DFT results

We ran r2SCAN+D3(BJ)-ATM+SOC on the (10-10) surface plane of La$_{2}$PtAs$_{2}$ in P6$_{3}$/mmc, no. 194 (15.0-Å-thick slab) and found that its work function is 3.1 eV. When the (101) surface plane of Ti$_{4}$NbGe$_{3}$ in I4/mcm, no. 140 (9.0-Å-thick slab) is calculated with HSE06 hybrid DFT, the work function is 3.8 eV. We ran r2SCAN meta-GGA on a (11-20) film of NbInS2 (about 8 Å thick) and found that its work function is 4.1 eV. When the (110) surface of RuRh2Pd in P4/mmm (5.7 Å film) is calculated with HSE06 hybrid DFT, the work function is 5.0 eV. When the (101) surface plane of Sc$_{2}$Cu$_{2}$Sn in P4/mbm, no. 127 (9.3-Å-thick slab) is calculated with r2SCAN meta-GGA, the work function is 3.4 eV. We ran r2SCAN meta-GGA on Fe substituting for Nb in a sheet of NbTe2 (1 in 12) (remark: doubtful: the cells may be in different spin or electronic states, so their differences needn't come from the stated change) and found that its work function is 5.0 eV. We ran r2SCAN meta-GGA on the (100) surface of TiPt2Cu in I4/mmm (7.8 Å film) and found that its work function is 4.9 eV. We ran r2SCAN-L on the (10-10) surface of Y3CuAl3Ge2 in P-62m (18.1 Å film) and found that its work function is 2.9 eV. We ran HSE06 hybrid DFT on a neutral V$_{S}$ center in a sheet of ordered NiSe$_{1.5}$S$_{0.5}$ (36 atoms/cell) (remark: doubtful) and found that its work function is 5.5 eV. When the (010) surface of Mn2Co3Al in Cmmm (11.9 Å film) is calculated with DFT-LDA, the work function is 4.9 eV. When the (110) surface plane of Mg$_{5}$Ga$_{4}$Al$_{4}$ in I4/m, no. 87 (7.7-Å-thick slab) is calculated with BEEF-vdW, the work function is 4.0 eV. We ran HSE06 hybrid DFT on a film, in (101) orientation, of Hf$_{5}$AlPb$_{2}$ (~7 Å thick, outermost Pb replaced by Bi) and found that its work function is 3.6 eV. We ran DFT (PBEsol) on the (110) surface of Au5Ag2 in C2/c (9.3 Å film) and found that its work function is 5.1 eV. We ran HSE06 hybrid DFT on the (110) surface of Nb5Te4 in I4/m (14.5 Å film) and found that its work function is 3.9 eV. We ran DFT (PBEsol) on the (010) surface plane of Sc$_{2}$NO in C2/c, no. 15 (12.5-Å-thick slab) and found that its work function is 2.7 eV. We ran SOGGA on a film, in (001) orientation, of VMo (thickness ≈ 12 Å, indexed as {100} in the underlying cubic cell, Re substituted for the outermost Mo) and found that its work function is 4.3 eV. When an atomically thin sheet of TaNi$_{2}$Te$_{2}$ in Pnma, no. 62 (2 monolayers) is calculated with HSE12s, the work function is 4.6 eV. We ran HSE06 hybrid DFT on the (10-10) surface of Ta2RuFe3 in P63/mmc (12.4 Å film) and found that its work function is 4.3 eV. When the (100) surface plane of MnFe$_{7}$ in Cmmm, no. 65 (6.9-Å-thick slab) is calculated with DFT (PBEsol) (remark: doubtful), the work function is 4.0 eV. When the (11-20) surface plane of Ti$_{4}$CuAl$_{3}$ in R3m, no. 160 (7.1-Å-thick slab) is calculated with HSE03, the work function is 3.5 eV. We ran DFT (PBEsol) on the (110) surface plane of Ti$_{2}$VIr$_{3}$ in P4/mmm, no. 123 (8.0-Å-thick slab) and found that its work function is 4.5 eV. When a film, in (10-10) orientation, of MgScCu$_{2}$ (ca. 11 Å thick, in the ordered crystal's own setting, outermost Cu sites occupied by Au) is calculated with r2SCAN meta-GGA, the work function is 4.0 eV. We ran HSE06 hybrid DFT on an atomically thin sheet of Ge$_{3}$Te$_{4}$ in R-3m, no. 166 (1L) (remark: doubtful) and found that its work function is 4.9 eV. When an atomically thin sheet of NbCoTe$_{2}$ in P3m1, no. 156 (2 monolayers) is calculated with LAK (remark: doubtful), the work function is 4.8 eV.